Computed values

According to r2SCAN+rVV10, the band of the bend of CH bonded to two C and Ru (mixed with the C-C stretch of CH bonded to two C and Ru; the 4th highest in wavenumber of 5 such; 2 modes per cell) at the reacting site before the step O-Ru(C5H5)* + H2O + H2O → O-Ru(OH)* + CpH + H2O (earlier: RuCp2 binds at O-H and loses Cp as CpH) on hydroxylated (101) face of α-cristobalite SiO2 with 4.9 OH nm⁻² present as single silanols (1.6 nm² surface cell) (remark: such values missed their lab check in r2SCAN+rVV10) has a harmonic wavenumber of the lowest mode in the band of 989 cm-1 and a ν̃_harm of the band's highest-wavenumber component of 1011 cm-1. According to r2SCAN+rVV10, the band of the rock of CH3 bonded to Si (the lower in wavenumber of 2 such; 3 modes per cell) at the reacting site after the step SiMe3* → SiMe2* + Me* (earlier: SiMe3(NMe2) dissociates at its bond to NMe2) on clean Ru(0001) (1.0 nm² surface cell) (remark: such values missed their lab check in r2SCAN+rVV10; the product may have lower forms) has a harmonic wavenumber of the lowest mode in the band of 686 cm-1 and a ν̃_harm of the band's highest-wavenumber component of 720 cm-1. At the r2SCAN+rVV10 level, the band of the umbrella of CH3 bonded to Mo and Si (mixed with the antisymmetric deformation of CH3 bonded to Mo and Si; 3 modes per cell) at the reacting site after the step SiMe3(NMe2) → SiMe3* + NMe2* on clean Mo(110) (1.1 nm² surface cell) (remark: such values missed their lab check in r2SCAN+rVV10; the product may have lower forms) shows a harmonic wavenumber of the lowest mode in the band of 1300 cm-1 and a ν̃_harm of the band's highest-wavenumber component of 1341 cm-1. According to r2SCAN+rVV10, the band of the antisymmetric C-H stretch of CH3 bonded to N (the higher in wavenumber of 2 such; 10 modes per cell) at the reacting site after the step Hf(NMe2)4 → Hf(NMe2)3* + NMe2* on clean Al(111) (1.1 nm² surface cell) (remark: such values missed their lab check in r2SCAN+rVV10; the product may have lower forms) has a harmonic wavenumber of the lowest mode in the band of 2992 cm-1 and a ν̃_harm of the band's highest-wavenumber component of 3090 cm-1. According to r2SCAN+rVV10, the band of the rock of CH3 bonded to N (the 4th highest in wavenumber of 4 such; 5 modes per cell) at the reacting site after the step N-H* + Hf(NMe2)4 → N-Hf(NMe2)3* + HNMe2 on Si3N4 (amorphous, surface NH2: 4.3 nm⁻², surface NH: 4.3 nm⁻²) (1.2 nm² surface cell) (remark: such values missed their lab check in r2SCAN+rVV10; one small patch, and a learned potential made the glass; the product may have lower forms) has a harmonic wavenumber of the lowest mode in the band of 1079 cm-1 and a ν̃_harm of the band's highest-wavenumber component of 1100 cm-1. According to r2SCAN+rVV10, the band of the bend of OH bonded to two Al (the highest in wavenumber of 3 such; 3 modes per cell) at the reacting site before the step O-H* + Si(nPr)Cl3 → O-Si(nPr)Cl2* + HCl on hydroxylated α-Al2O3(0001) with a bridging OH density of 15.3 nm⁻² (1.4 nm² surface cell) (remark: such values missed their lab check in r2SCAN+rVV10) has a harmonic wavenumber of the lowest mode in the band of 910 cm-1, a ν̃_harm of the band's highest-wavenumber component of 951 cm-1, a harmonic wavenumber for polarization perpendicular to the surface of 944 cm-1 and a harmonic frequency for in-plane polarization of 922 cm-1. According to r2SCAN+rVV10, the band of the antisymmetric C-H stretch of CH3 bonded to Si (6 modes per cell) at the reacting site after the step O-H* + SiMe3(NMe2) → O-SiMe3* + HNMe2 on TiN(111) with a full layer of O on the sites of the next N layer and H on one O in three (0.9 nm² surface cell) (remark: such values missed their lab check in r2SCAN+rVV10; an idealized termination; the product may have lower forms) has a harmonic wavenumber of the lowest mode in the band of 3095 cm-1 and a ν̃_harm of the band's highest-wavenumber component of 3120 cm-1. At the r2SCAN+rVV10 level, the band of the antisymmetric deformation of GeH3 bonded to Si (4 modes per cell) at the reacting site after the step Ge2H6(g) → GeH3* + GeH3* (at the two atoms of one dimer (bare Si and bare Si)) on otherwise H-saturated 2×1 Si0.5Ge0.5(001) surface (2.5 nm² surface cell) (remark: the product may have lower forms) shows a harmonic wavenumber of the lowest mode in the band of 875 cm-1 and a ν̃_harm of the band's highest-wavenumber component of 881 cm-1. According to r2SCAN+rVV10, the band of the C-C stretch of CH bonded to two C and Ru (mixed with the bend of CH bonded to two C and Ru; 3 modes per cell) at the reacting site after the step O-H* + Ru(EtCp)(dmpd) → O-Ru(EtCp)* + Hdmpd (dmpd = 2,4-dimethylpentadienyl) on OH-covered monoclinic HfO2(-111) (2.3 terminal OH nm⁻², 2.3 bridging OH nm⁻²) (1.3 nm² surface cell) (remark: such values missed their lab check in r2SCAN+rVV10; the product may have lower forms) has a harmonic wavenumber of the lowest mode in the band of 1374 cm-1 and a ν̃_harm of the band's highest-wavenumber component of 1409 cm-1. According to r2SCAN+rVV10, the band of the rock of CH3 bonded to N (mixed with the N-C stretch of CH2 bonded to C and N; rock of CH3 bonded to C; the higher in wavenumber of 2 such; 3 modes per cell) at the reacting site after the step O-H* + Hf(NEtMe)4 → O-Hf(NEtMe)3* + HNEtMe on Ge(100)-(2×1) with coadsorbed OH and H (one pair per dimer, all OH along one edge of the dimer row) (1.3 nm² surface cell) (remark: the product may have lower forms) has a harmonic wavenumber of the lowest mode in the band of 1230 cm-1 and a ν̃_harm of the band's highest-wavenumber component of 1255 cm-1. According to r2SCAN+rVV10, the band of the in-plane vibration of H bonded to three Rh (8 modes per cell) at the reacting site after the step SiH3* → SiH2* + H* (earlier: SiH4 dissociates at its bond to H) on clean Rh(111) (1.0 nm² surface cell) (remark: such values missed their lab check in r2SCAN+rVV10; two H had left the Si atom beforehand, which the equation doesn't show; the product may have lower forms) has a harmonic wavenumber of the lowest mode in the band of 740 cm-1 and a ν̃_harm of the band's highest-wavenumber component of 830 cm-1. According to r2SCAN+rVV10, the band of the antisymmetric N-C stretch of CH3 bonded to N (3 modes per cell) at the reacting site after the step O-H* + Hf(NMe2)4 → O-Hf(NMe2)3* + HNMe2 on AlN(10-10), with one OH on each top Al and one H on each top N (0.9 nm² cell) (remark: noisy force constants; the product may have lower forms) has a harmonic wavenumber of the lowest mode in the band of 1161 cm-1 and a ν̃_harm of the band's highest-wavenumber component of 1176 cm-1.